Calculated properties

amorphous InGaZnO4, O atom (neighbours Ga at 1.94 Å (which has 5 O), Zn at 1.97 Å (4 O), In at 2.20 Å (5 O), In at 2.33 Å (4 O); 2.62 Å from the defect) at an O vacancy with one H 2.5 Å away (charge 0; as H on metal; the missing O was bonded to 2 In and 2 Zn; the metals nearest to the vacant site are In at 2.3 Å, Zn at 2.4 Å, Zn at 2.4 Å, In at 2.8 Å and Zn at 2.9 Å) by LAK on r2SCAN geometries (remark: not checked against measurements; a learned potential made the glass; it may ionize in a larger cell; this form is never the stable one in HSE06) => Fermi contact coupling A_iso of ¹⁷O -97.0 MHz, smallest-magnitude principal value of the ¹⁷O hyperfine tensor -89.0 MHz, ¹⁷O hyperfine principal value (intermediate in magnitude) -90.0 MHz, principal ¹⁷O HFCC (largest in magnitude) -112 MHz